Calculated properties

| compound | space group | system | expt. | theory | net magnetic moment [μB/atom] |
|---|---|---|---|---|---|
| LaCo9Pt2 | P4/mbm | - | - | DFT (PBE) | 1.25 |
| Mo6FeSe8 | R-3 | - | - | optB88-vdW | 0.23 |
| Fe5Co3 | Cmmm | -0.75% biaxial strain in the (001) plane | - | DFT (PBE) | 2.24 |
| CrS2 | Fd-3m | started as R-3m | - | rev-vdW-DF2 | 0.67 |
| VPtS2Se2 | P3m1 | on the lattice of SnPtS2Se2 | - | DFT (r2SCAN) | 0.18 |
| CoF2 | P42/mnm | - | - | PBE+U | 0.00 |
| RuNbO4 | Cmmm | on the lattice of VNbO4 | - | rSCAN | 0.20 |
| Ca2NiSi2O7 | P-421m | - | - | PBE+U | 0.17 |
| Fe4CoPtNi4 | Pm | +4.5% biaxial strain in the (001) plane | - | DFT (PBE) | 1.58 |
| Co3Ir | P4/mmm | on the lattice of Co3Cu | - | DFT-LDA | 1.00 |
| Fe2Co2Pd3Ni | P2/m | - | - | DFT (PBEsol) | 1.42 |
| CdMnSe2 | R3m | - | - | WC | 1.25 |
| Co2Ti2SiGe | P-6m2 | - | - | DFT (PBEsol) | 0.41 |
| BaMnZn2 | P4/mmm | spins ferromagnetic | - | DFT (PBEsol) | 0.88 |
| CaNi4O7 | C2/c | - | - | PBE+U | 0.00 |
| FeNbAs2Cl2 | P-6m2 | - | - | PBE+D3(BJ) | 0.04 |
| WCo2 | P-3m1 | - | - | DFT (PBEsol) | 0.75 |
| MnGaSe2I | P2/m | - | - | mBJ | 0.00 |
| MnCo | P-6m2 | on the lattice of TiCo | - | optB88-vdW | 2.18 |
| Co2AgCu2 | C2/m | +2% uniaxial strain along [001], other dimensions held | - | DFT (PBEsol) | 0.66 |
| Li2CoGeO4 | P2/m | -1% uniaxial strain along [010] | - | DFT (PBEsol) | 0.38 |
| VNbO4 | Cmmm | spins alternating (010) planes | - | PBE+U | 0.00 |
| Ti3SiGe4 | P3m1 | on the lattice of Sn3SiGe4 | - | DFT (PBE) | 0.54 |
| CoFe | Cmmm | +1.5% uniaxial strain along [001] | unstrained CoFe (Pm-3m): saturation moment per atom = 2.5 μB (0 K) | DFT (PBEsol) | 2.17 |
| BaTi2HfO6 | R32 | at 6 GPa | - | DFT (PBEsol) | 0.12 |
| VRuSi | P-62m | - | - | vdW-DF-C09 | 0.23 |
| CuMnTiO4 | Imma | - | - | PBE+U | 0.00 |
| TiBiAl2O6 | R32 | - | - | DFT (PBEsol) | 0.10 |
| La2MnSnO6 | Fm-3m | at 10 GPa | - | DFT (PBE) | 0.47 |
| Mn2PtGa | Pmmm | +2% uniaxial strain along [010], other dimensions held | - | DFT (PBEsol) | 0.00 |
| B20 CrSi | - | - | - | DFT (PBE) | 0.24 |
| RbCoAsO4 | Pna21 | - | - | PBE+U | 0.43 |